Simulation summary

## single-layer In2S3 with an α-In2Se3-type structure, at -1% biaxial strain, uniform polarization reversal at fixed lattice, starting with the fourfold metal below and sixfold above, s is the path length over all atoms
r²SCAN+rVV10 results
remark: not checked against measurements
energy relative to the start at s = 0.38 Å: 5.7 meV per 5-atom cell
energy relative to the start at s = 0.68 Å: 13.4 meV per 5-atom cell
energy relative to the start at s = 0.99 Å: 17.8 meV per 5-atom cell
energy relative to the start at s = 1.4 Å: 9.1 meV per 5-atom cell
energy relative to the start at s = 1.95 Å: -33.0 meV per 5-atom cell
energy relative to the start at s = 2.39 Å: -54.7 meV per 5-atom cell